Compound  Space group  System  Functional  κL along c at 500 K (r2SCAN-BTE) [W/m-K]
LiBe2AlS4  Pc  temperature: 500  r2SCAN  14.14
MgAl2GeN4  I-42m  temperature: 500  r2SCAN  47.50